* freestanding (010)-oriented ZrO2 thin film 2 cation layers thick, cut from the ferroelectric orthorhombic Pca2_1 phase, polar axis [001], F-substituted surfaces, 2 O per 27 Å² on each face exchanged for 2 F apiece: r²SCAN+rVV10 (remark: not checked against measurements; it may have no barrier to the lower form; only metastable) γ_surf (mean of both faces, relative to the crystal and free HF and H2O at 0 K) -0.92 J m⁻², relative energy ΔE with the bulk m-phase (P21/c) and isolated HF and H2O at 0 K as reference states -732.8 meV per cation, E − E_min (E_min: lowest energy found for this film) 433 meV per cation